compound; space group; case; theory; remark; result
Fe₂Pd₂NiPt₅; #1; -; r2SCAN; -; net moment 0.99 μB per atom
RuCo₃(112̄0); #187; 7.7 Å film; HSE06; doubtful; work function 4.24 eV
SrMnF₆; #166; S atom occupying a F lattice site (S_F), 1 in 24; LDA+U; doubtful: the run may have ended in a false, metastable or unconverged electronic or spin state; "computed widest gap near the Fermi level 0.660 eV; computed gap between filled and empty levels 0.561 eV"
Cs2K2HgAs2; R-3m; neutral Hg vacancy, 28-atom cell, from the pure elements; PET-OMat-S+D3(BJ) (machine-learned potential); -; defect formation energy 1.38 eV